{"compound": "amorphous Sb33S67", "method": "r2SCAN+rVV10", "remark": "a learned potential made the glass; this method failed its lab check; its conductivities tend to be low", "Allen-Feldman thermal conductivity at 100 K [W m⁻¹ K⁻¹]": 0.159, "Allen-Feldman thermal conductivity at 150 K [W m⁻¹ K⁻¹]": 0.179, "Allen-Feldman thermal conductivity at 200 K [W m⁻¹ K⁻¹]": 0.188, "Allen-Feldman thermal conductivity at 250 K [W m⁻¹ K⁻¹]": 0.194, "Allen-Feldman thermal conductivity at 400 K [W m⁻¹ K⁻¹]": 0.201, "Allen-Feldman thermal conductivity at 500 K [W m⁻¹ K⁻¹]": 0.202}
{"compound": "amorphous Al81Ta7Hf6La6 oxide", "method": "r2SCAN+rVV10", "remark": "a learned potential made the glass; this method failed its lab check; its conductivities tend to be low", "Allen-Feldman thermal conductivity at 100 K [W m⁻¹ K⁻¹]": 0.436, "Allen-Feldman thermal conductivity at 150 K [W m⁻¹ K⁻¹]": 0.687, "Allen-Feldman thermal conductivity at 200 K [W m⁻¹ K⁻¹]": 0.884, "Allen-Feldman thermal conductivity at 250 K [W m⁻¹ K⁻¹]": 1.03, "Allen-Feldman thermal conductivity at 400 K [W m⁻¹ K⁻¹]": 1.28, "Allen-Feldman thermal conductivity at 500 K [W m⁻¹ K⁻¹]": 1.36}
{"compound": "amorphous As49Te51", "method": "r2SCAN+rVV10", "remark": "a learned potential made the glass; this method failed its lab check; its conductivities tend to be low", "Allen-Feldman thermal conductivity at 600 K [W m⁻¹ K⁻¹]": 0.138}
{"compound": "glassy (In2O3)0.379(ZnO)0.331(SnO2)0.29", "method": "r2SCAN+rVV10", "remark": "a learned potential made the glass; this method failed its lab check; its conductivities tend to be low", "Allen-Feldman thermal conductivity at 100 K [W m⁻¹ K⁻¹]": 0.445, "Allen-Feldman thermal conductivity at 150 K [W m⁻¹ K⁻¹]": 0.581, "Allen-Feldman thermal conductivity at 200 K [W m⁻¹ K⁻¹]": 0.675, "Allen-Feldman thermal conductivity at 250 K [W m⁻¹ K⁻¹]": 0.738, "Allen-Feldman thermal conductivity at 400 K [W m⁻¹ K⁻¹]": 0.835, "Allen-Feldman thermal conductivity at 500 K [W m⁻¹ K⁻¹]": 0.863}
{"compound": "glassy (SnO2)0.649(In2O3)0.203(Ga2O3)0.149", "method": "r2SCAN+rVV10", "remark": "a learned potential made the glass; this method failed its lab check; its conductivities tend to be low", "Allen-Feldman thermal conductivity at 100 K [W m⁻¹ K⁻¹]": 0.443, "Allen-Feldman thermal conductivity at 150 K [W m⁻¹ K⁻¹]": 0.587, "Allen-Feldman thermal conductivity at 200 K [W m⁻¹ K⁻¹]": 0.686, "Allen-Feldman thermal conductivity at 250 K [W m⁻¹ K⁻¹]": 0.755, "Allen-Feldman thermal conductivity at 400 K [W m⁻¹ K⁻¹]": 0.862, "Allen-Feldman thermal conductivity at 500 K [W m⁻¹ K⁻¹]": 0.895}
{"compound": "glassy 79.8HfO2·6.7Ta2O5·5.6Al2O3·7.9ZrO2", "method": "r2SCAN+rVV10", "remark": "a learned potential made the glass; this method failed its lab check; its conductivities tend to be low", "Allen-Feldman thermal conductivity at 100 K [W m⁻¹ K⁻¹]": 0.395, "Allen-Feldman thermal conductivity at 150 K [W m⁻¹ K⁻¹]": 0.550, "Allen-Feldman thermal conductivity at 200 K [W m⁻¹ K⁻¹]": 0.671, "Allen-Feldman thermal conductivity at 250 K [W m⁻¹ K⁻¹]": 0.761, "Allen-Feldman thermal conductivity at 400 K [W m⁻¹ K⁻¹]": 0.910, "Allen-Feldman thermal conductivity at 500 K [W m⁻¹ K⁻¹]": 0.957}
{"compound": "amorphous Ge25Ga19Se46Te10", "method": "r2SCAN+rVV10", "remark": "a learned potential made the glass; this method failed its lab check; its conductivities tend to be low", "Allen-Feldman thermal conductivity at 600 K [W m⁻¹ K⁻¹]": 0.197}
{"compound": "glassy 78SiO2·22MgO", "method": "r2SCAN+rVV10", "remark": "a learned potential made the glass; this method failed its lab check; its conductivities tend to be low", "Allen-Feldman thermal conductivity at 600 K [W m⁻¹ K⁻¹]": 1.05}
{"compound": "glassy C91H9 (at.%, mass density 2.639 g cm⁻³)", "method": "r2SCAN+rVV10", "remark": "a learned potential made the glass; this method failed its lab check; its conductivities tend to be low", "Allen-Feldman thermal conductivity at 600 K [W m⁻¹ K⁻¹]": 2.89}
{"compound": "glassy Hf0.54Si0.39Al0.07O0.786N0.786", "method": "r2SCAN+rVV10", "remark": "a learned potential made the glass; this method failed its lab check; its conductivities tend to be low", "Allen-Feldman thermal conductivity at 100 K [W m⁻¹ K⁻¹]": 0.322, "Allen-Feldman thermal conductivity at 150 K [W m⁻¹ K⁻¹]": 0.452, "Allen-Feldman thermal conductivity at 200 K [W m⁻¹ K⁻¹]": 0.557, "Allen-Feldman thermal conductivity at 250 K [W m⁻¹ K⁻¹]": 0.639, "Allen-Feldman thermal conductivity at 400 K [W m⁻¹ K⁻¹]": 0.786, "Allen-Feldman thermal conductivity at 500 K [W m⁻¹ K⁻¹]": 0.837}
{"compound": "glassy 41.8Al2O3·41.1SrO·17HfO2", "method": "r2SCAN+rVV10", "remark": "a learned potential made the glass; this method failed its lab check; its conductivities tend to be low", "Allen-Feldman thermal conductivity at 600 K [W m⁻¹ K⁻¹]": 0.954}
{"compound": "amorphous As34Ga24Se42", "method": "r2SCAN+rVV10", "remark": "a learned potential made the glass; this method failed its lab check; its conductivities tend to be low", "Allen-Feldman thermal conductivity at 600 K [W m⁻¹ K⁻¹]": 0.199}
{"compound": "amorphous Zr49Hf28Ta23 oxide", "method": "r2SCAN+rVV10", "remark": "a learned potential made the glass; this method failed its lab check; its conductivities tend to be low", "Allen-Feldman thermal conductivity at 100 K [W m⁻¹ K⁻¹]": 0.406, "Allen-Feldman thermal conductivity at 150 K [W m⁻¹ K⁻¹]": 0.578, "Allen-Feldman thermal conductivity at 200 K [W m⁻¹ K⁻¹]": 0.707, "Allen-Feldman thermal conductivity at 250 K [W m⁻¹ K⁻¹]": 0.801, "Allen-Feldman thermal conductivity at 400 K [W m⁻¹ K⁻¹]": 0.954, "Allen-Feldman thermal conductivity at 500 K [W m⁻¹ K⁻¹]": 1.00}
{"compound": "glassy 65.8TiO2·20.8Ta2O5·13.4Al2O3", "method": "r2SCAN+rVV10", "remark": "a learned potential made the glass; this method failed its lab check; its conductivities tend to be low", "Allen-Feldman thermal conductivity at 100 K [W m⁻¹ K⁻¹]": 0.408, "Allen-Feldman thermal conductivity at 150 K [W m⁻¹ K⁻¹]": 0.597, "Allen-Feldman thermal conductivity at 200 K [W m⁻¹ K⁻¹]": 0.740, "Allen-Feldman thermal conductivity at 250 K [W m⁻¹ K⁻¹]": 0.847, "Allen-Feldman thermal conductivity at 400 K [W m⁻¹ K⁻¹]": 1.03, "Allen-Feldman thermal conductivity at 500 K [W m⁻¹ K⁻¹]": 1.09}
{"compound": "glassy 38.9ZrO2·29.2TiO2·23.8HfO2·8.1Y2O3", "method": "r2SCAN+rVV10", "remark": "a learned potential made the glass; this method failed its lab check; its conductivities tend to be low", "Allen-Feldman thermal conductivity at 100 K [W m⁻¹ K⁻¹]": 0.442, "Allen-Feldman thermal conductivity at 150 K [W m⁻¹ K⁻¹]": 0.635, "Allen-Feldman thermal conductivity at 200 K [W m⁻¹ K⁻¹]": 0.776, "Allen-Feldman thermal conductivity at 250 K [W m⁻¹ K⁻¹]": 0.877, "Allen-Feldman thermal conductivity at 400 K [W m⁻¹ K⁻¹]": 1.04, "Allen-Feldman thermal conductivity at 500 K [W m⁻¹ K⁻¹]": 1.09}
{"compound": "glassy Si30B42N19O9 (mass density 2.638 g cm⁻³)", "method": "r2SCAN+rVV10", "remark": "a learned potential made the glass; this method failed its lab check; its conductivities tend to be low", "Allen-Feldman thermal conductivity at 100 K [W m⁻¹ K⁻¹]": 0.443, "Allen-Feldman thermal conductivity at 150 K [W m⁻¹ K⁻¹]": 0.669, "Allen-Feldman thermal conductivity at 200 K [W m⁻¹ K⁻¹]": 0.829, "Allen-Feldman thermal conductivity at 250 K [W m⁻¹ K⁻¹]": 0.941, "Allen-Feldman thermal conductivity at 400 K [W m⁻¹ K⁻¹]": 1.12, "Allen-Feldman thermal conductivity at 500 K [W m⁻¹ K⁻¹]": 1.17}
{"compound": "amorphous Si17Se83", "method": "r2SCAN+rVV10", "remark": "a learned potential made the glass; this method failed its lab check; its conductivities tend to be low", "Allen-Feldman thermal conductivity at 100 K [W m⁻¹ K⁻¹]": 0.113, "Allen-Feldman thermal conductivity at 150 K [W m⁻¹ K⁻¹]": 0.119, "Allen-Feldman thermal conductivity at 200 K [W m⁻¹ K⁻¹]": 0.123, "Allen-Feldman thermal conductivity at 250 K [W m⁻¹ K⁻¹]": 0.125, "Allen-Feldman thermal conductivity at 400 K [W m⁻¹ K⁻¹]": 0.127, "Allen-Feldman thermal conductivity at 500 K [W m⁻¹ K⁻¹]": 0.128}
{"compound": "glassy 42.9Ta2O5·57.1ZrO2", "method": "r2SCAN+rVV10", "remark": "a learned potential made the glass; this method failed its lab check; its conductivities tend to be low", "Allen-Feldman thermal conductivity at 100 K [W m⁻¹ K⁻¹]": 0.396, "Allen-Feldman thermal conductivity at 150 K [W m⁻¹ K⁻¹]": 0.542, "Allen-Feldman thermal conductivity at 200 K [W m⁻¹ K⁻¹]": 0.650, "Allen-Feldman thermal conductivity at 250 K [W m⁻¹ K⁻¹]": 0.729, "Allen-Feldman thermal conductivity at 400 K [W m⁻¹ K⁻¹]": 0.862, "Allen-Feldman thermal conductivity at 500 K [W m⁻¹ K⁻¹]": 0.906}
{"compound": "amorphous Y49Zr30Hf21 oxide", "method": "r2SCAN+rVV10", "remark": "a learned potential made the glass; this method failed its lab check; its conductivities tend to be low", "Allen-Feldman thermal conductivity at 600 K [W m⁻¹ K⁻¹]": 1.04}
{"compound": "glassy Si17C45N23H15 (at.%, mass density 3.127 g cm⁻³)", "method": "r2SCAN+rVV10", "remark": "a learned potential made the glass; the glass is under strong stress; the alloy has partly unmixed; this method failed its lab check; its conductivities tend to be low", "Allen-Feldman thermal conductivity at 600 K [W m⁻¹ K⁻¹]": 2.02}
{"compound": "glassy 62.9SiO2·14.3La2O3·22.9TiO2", "method": "r2SCAN+rVV10", "remark": "a learned potential made the glass; this method failed its lab check; its conductivities tend to be low", "Allen-Feldman thermal conductivity at 600 K [W m⁻¹ K⁻¹]": 0.831}
{"compound": "glassy 85.1SnO2·6.4In2O3·8.5SiO2", "method": "r2SCAN+rVV10", "remark": "a learned potential made the glass; this method failed its lab check; its conductivities tend to be low", "Allen-Feldman thermal conductivity at 100 K [W m⁻¹ K⁻¹]": 0.417, "Allen-Feldman thermal conductivity at 150 K [W m⁻¹ K⁻¹]": 0.555, "Allen-Feldman thermal conductivity at 200 K [W m⁻¹ K⁻¹]": 0.650, "Allen-Feldman thermal conductivity at 250 K [W m⁻¹ K⁻¹]": 0.717, "Allen-Feldman thermal conductivity at 400 K [W m⁻¹ K⁻¹]": 0.822, "Allen-Feldman thermal conductivity at 500 K [W m⁻¹ K⁻¹]": 0.854}
{"compound": "glassy 46.7SiO2·19.8Bi2O3·33.5PbO", "method": "r2SCAN+rVV10", "remark": "a learned potential made the glass; this method failed its lab check; its conductivities tend to be low", "Allen-Feldman thermal conductivity at 600 K [W m⁻¹ K⁻¹]": 0.473}
{"compound": "glassy Ge18Te66Se16", "method": "r2SCAN+rVV10", "remark": "a learned potential made the glass; this method failed its lab check; its conductivities tend to be low", "Allen-Feldman thermal conductivity at 100 K [W m⁻¹ K⁻¹]": 0.117, "Allen-Feldman thermal conductivity at 150 K [W m⁻¹ K⁻¹]": 0.120, "Allen-Feldman thermal conductivity at 200 K [W m⁻¹ K⁻¹]": 0.122, "Allen-Feldman thermal conductivity at 250 K [W m⁻¹ K⁻¹]": 0.123, "Allen-Feldman thermal conductivity at 400 K [W m⁻¹ K⁻¹]": 0.123, "Allen-Feldman thermal conductivity at 500 K [W m⁻¹ K⁻¹]": 0.124}
{"compound": "glassy 19.9Al2O3·4.3Ta2O5·75.8TeO2", "method": "r2SCAN+rVV10", "remark": "a learned potential made the glass; this method failed its lab check; its conductivities tend to be low", "Allen-Feldman thermal conductivity at 600 K [W m⁻¹ K⁻¹]": 0.638}
{"compound": "glassy Hf0.74Si0.26O0.938N0.708", "method": "r2SCAN+rVV10", "remark": "a learned potential made the glass; this method failed its lab check; its conductivities tend to be low", "Allen-Feldman thermal conductivity at 100 K [W m⁻¹ K⁻¹]": 0.344, "Allen-Feldman thermal conductivity at 150 K [W m⁻¹ K⁻¹]": 0.471, "Allen-Feldman thermal conductivity at 200 K [W m⁻¹ K⁻¹]": 0.573, "Allen-Feldman thermal conductivity at 250 K [W m⁻¹ K⁻¹]": 0.652, "Allen-Feldman thermal conductivity at 400 K [W m⁻¹ K⁻¹]": 0.789, "Allen-Feldman thermal conductivity at 500 K [W m⁻¹ K⁻¹]": 0.834}
{"compound": "glassy 78.8ZnO·21.2Ga2O3", "method": "r2SCAN+rVV10", "remark": "a learned potential made the glass; this method failed its lab check; its conductivities tend to be low", "Allen-Feldman thermal conductivity at 100 K [W m⁻¹ K⁻¹]": 0.471, "Allen-Feldman thermal conductivity at 150 K [W m⁻¹ K⁻¹]": 0.600, "Allen-Feldman thermal conductivity at 200 K [W m⁻¹ K⁻¹]": 0.684, "Allen-Feldman thermal conductivity at 250 K [W m⁻¹ K⁻¹]": 0.741, "Allen-Feldman thermal conductivity at 400 K [W m⁻¹ K⁻¹]": 0.828, "Allen-Feldman thermal conductivity at 500 K [W m⁻¹ K⁻¹]": 0.854}
{"compound": "glassy 92.5SiO2·7.5B2O3", "method": "r2SCAN+rVV10", "remark": "a learned potential made the glass; this method failed its lab check; its conductivities tend to be low", "Allen-Feldman thermal conductivity at 100 K [W m⁻¹ K⁻¹]": 0.437, "Allen-Feldman thermal conductivity at 150 K [W m⁻¹ K⁻¹]": 0.605, "Allen-Feldman thermal conductivity at 200 K [W m⁻¹ K⁻¹]": 0.723, "Allen-Feldman thermal conductivity at 250 K [W m⁻¹ K⁻¹]": 0.810, "Allen-Feldman thermal conductivity at 400 K [W m⁻¹ K⁻¹]": 0.967, "Allen-Feldman thermal conductivity at 500 K [W m⁻¹ K⁻¹]": 1.03}
{"compound": "amorphous Sb25Ge7Te68", "method": "r2SCAN+rVV10", "remark": "a learned potential made the glass; this method failed its lab check; its conductivities tend to be low", "Allen-Feldman thermal conductivity at 100 K [W m⁻¹ K⁻¹]": 0.146, "Allen-Feldman thermal conductivity at 150 K [W m⁻¹ K⁻¹]": 0.152, "Allen-Feldman thermal conductivity at 200 K [W m⁻¹ K⁻¹]": 0.154, "Allen-Feldman thermal conductivity at 250 K [W m⁻¹ K⁻¹]": 0.155, "Allen-Feldman thermal conductivity at 400 K [W m⁻¹ K⁻¹]": 0.157, "Allen-Feldman thermal conductivity at 500 K [W m⁻¹ K⁻¹]": 0.157}
{"compound": "glassy Si0.84Sr0.16O0.364N0.984", "method": "r2SCAN+rVV10", "remark": "a learned potential made the glass; this method failed its lab check; its conductivities tend to be low", "Allen-Feldman thermal conductivity at 100 K [W m⁻¹ K⁻¹]": 0.385, "Allen-Feldman thermal conductivity at 150 K [W m⁻¹ K⁻¹]": 0.595, "Allen-Feldman thermal conductivity at 200 K [W m⁻¹ K⁻¹]": 0.754, "Allen-Feldman thermal conductivity at 250 K [W m⁻¹ K⁻¹]": 0.873, "Allen-Feldman thermal conductivity at 400 K [W m⁻¹ K⁻¹]": 1.08, "Allen-Feldman thermal conductivity at 500 K [W m⁻¹ K⁻¹]": 1.15}
{"compound": "glassy Ga22Ge15Se63", "method": "r2SCAN+rVV10", "remark": "a learned potential made the glass; this method failed its lab check; its conductivities tend to be low", "Allen-Feldman thermal conductivity at 100 K [W m⁻¹ K⁻¹]": 0.165, "Allen-Feldman thermal conductivity at 150 K [W m⁻¹ K⁻¹]": 0.179, "Allen-Feldman thermal conductivity at 200 K [W m⁻¹ K⁻¹]": 0.185, "Allen-Feldman thermal conductivity at 250 K [W m⁻¹ K⁻¹]": 0.188, "Allen-Feldman thermal conductivity at 400 K [W m⁻¹ K⁻¹]": 0.192, "Allen-Feldman thermal conductivity at 500 K [W m⁻¹ K⁻¹]": 0.193}
{"compound": "glassy As17Sb13Te26Se44", "method": "r2SCAN+rVV10", "remark": "a learned potential made the glass; this method failed its lab check; its conductivities tend to be low", "Allen-Feldman thermal conductivity at 100 K [W m⁻¹ K⁻¹]": 0.139, "Allen-Feldman thermal conductivity at 150 K [W m⁻¹ K⁻¹]": 0.145, "Allen-Feldman thermal conductivity at 200 K [W m⁻¹ K⁻¹]": 0.147, "Allen-Feldman thermal conductivity at 250 K [W m⁻¹ K⁻¹]": 0.148, "Allen-Feldman thermal conductivity at 400 K [W m⁻¹ K⁻¹]": 0.150, "Allen-Feldman thermal conductivity at 500 K [W m⁻¹ K⁻¹]": 0.150}